DFT results

RPBE run on PdAsS in P213, (100) surface finished: RPBE adsorption energy of CH₃ = 0.64 eV
RPBE run on pyrite-type PtP₂ (1 0 0) in Pa-3 finished: RPBE adsorption energy of CH₃ = 0.12 eV
RPBE run on EuRhIn₂ (0 1 0) in Cmcm finished: RPBE adsorption energy of CH₃ = 0.84 eV, RPBE adsorption energy of C = 3.31 eV, C adsorption energy minus CH₃ adsorption energy (RPBE) = 2.47 eV
RPBE run on Gd3Pd7P4 in C2/m, (112) surface finished: RPBE adsorption energy of CH₃ = 0.51 eV, RPBE adsorption energy of C = 2.90 eV, C adsorption energy minus CH₃ adsorption energy (RPBE) = 2.39 eV